Calculated properties

compound	symmetry	system	theory	remark	quadrupole coupling eQVzz/h of ⁷³Ge [MHz]	net spin on the atom (in its Voronoi cell) [electrons]
α-quartz GeO2	P3121	N_O, charge +1, spin 1, about C1 symmetry, nucleus: Ge with 3 O at 1.71 to 1.73 Å and 1 N at 1.93 Å, 1.93 Å from the atom with the most spin	DD-PBE0 on HSE06 geometries	a lower, rearranged state exists	-60.4	-0.005